Calculated properties

An O atom (bonded to 2 In, 1 Ga and 1 Zn at 1.82 to 2.36 Å) in a-InGaZnO (In:Ga:Zn = 2:1:2) (defect-free, quenched sample 2) was studied in HSE06 on r²SCAN geometries (remark: such values missed their lab check; a learned potential made the glass), where its quadrupole coupling C_Q of ¹⁷O equals 2.68 MHz. An unsupported (001) film with a thickness of 1.19 nm, made of PtSi (space group Pnma, No. 62) (16 atomic layers, both faces Si-terminated and cut 0.66 Å above the next Pt layer, 300 K, current along [010]) was studied in RPBE on rescaled r²SCAN geometries (remark: not checked against measurements), where its ballistic conductance per width equals 7.25 G₀/nm, its ballistic conductance per cross-sectional area equals 0.467 ×10¹⁵ S/m², its ratio to the bulk's ballistic conductance per area equals 1.10 and its ratio to the bulk's conductivity (at the same constant relaxation time) equals 0.981. wurtzite Al0.75Sc0.25N with Y on 8.33% of the cation sites (stress-free, one quasi-random Al32Sc12Y4N48 cell) was studied in r²SCAN+rVV10 (remark: this method missed its lab check), where its electromechanical coupling kt² equals 17.7 %. Within DFT (LDA), an antiparallel-stacked SnSe2 bilayer in the AbC AcB configuration (at -4% biaxial strain, sites lettered from the bottom, anions in capitals) (remark: not checked against measurements) is found to have a valence band maximum relative to the vacuum above of -5.553 eV and a conduction band minimum relative to the vacuum above of -5.312 eV. Within ωB97M-V//ωB97X-D3(BJ), the gas-phase dissociative ionization e⁻ + Zn(OH)(Me-amd) → Zn(Me-amd)⁺ + OH + 2 e⁻ (Me-amd: N,N'-dimethylacetamidinato) (remark: not checked against measurements) is found to have a thermochemical threshold energy at 0 K of 10.79 eV. A C atom (in C4H10Al; bonded to 2 H, C and Al) of reacted AlEt3 (split into C4H10Al (on Ir and O) and C2H5 (on O)) on Ir(111), with a quarter layer of O in fcc hollows (2×2) (coverage 0.98 per nm²) was studied in r²SCAN ΔSCF on r²SCAN+rVV10 geometries (remark: its lab check passed, but had no case like this; other products may be lower), where its core-level C 1s binding energy (from the Fermi level, calibrated to one measured line) equals 283.04 eV. Within r²SCAN + Boltzmann transport with a constant relaxation time, B2 LuZn (space group Pm-3m, No. 221) (r2SCAN structure) (remark: this method missed its lab check on Hall coefficients for a constant mean free path; the mean Hall coefficient's sign depends on the scattering that is assumed) is found to have an ordinary weak-field Hall coefficient at 295 K (negative if electron-like) of 0.989 ×10⁻¹⁰ m³/C. Within optB88-vdW//rev-vdW-DF2, V4Al23 (space group P6_3/mmc, No. 194) is found to have a formation energy of -0.18 eV per atom. The reaction PhCOOH → C7H5O2* + H* (by O-H scission; PhCOOH = benzoic acid) on bare W(110) surface (1.13 nm² cell) was studied in r²SCAN+rVV10 (remark: this method missed its lab check on barriers), where its activation barrier (from the adsorbed state) equals 0.43 eV and its transition-state energy (relative to the separated reactants) equals -3.97 eV. The reaction Mg(C5H5)2(g) → MgC5H5* + C5H5* (dissociative adsorption; MgC5H5 goes to the Ga atom and C5H5 to the As atom) at two top atoms that surface each other across a trough (bare Ga and bare As) on clean GaAs(110) (1.35 nm² cell) was studied in r²SCAN+rVV10 (remark: this method missed its lab check on barriers; a lower path may exist), where its activation barrier (from an intermediate) equals 2.39 eV, its transition-state energy (relative to the separated reactants) equals 1.40 eV, its reverse barrier equals 0.44 eV and its overall barrier (largest rise from any state to a later one) equals 2.39 eV. Within HSE06 ΔSCF on r²SCAN+rVV10 geometries, an S atom (bonded to 2 C) of intact adsorbed thiophene on bare Si(100) slab with p(2×2) dimer buckling (coverage 0.85 per nm²) (remark: its lab check passed, but had no case like this) is found to have a core-level S 2p3/2 binding energy (from the vacuum level of the adsorbate-free surface, calibrated to one measured line) of 167.42 eV. nitrogen vacancy near the Al2O3/GaN(0001) interface (1.5 Å into the GaN from interface 1, the Ga face, (0001), of GaN against Al2O3) was studied in HISS (remark: one site in one model; a metastable level in HSE06; the same calculation in HSE06 missed its lab check), where its transition level above valence band of GaN (0/-1) equals 3.24 eV.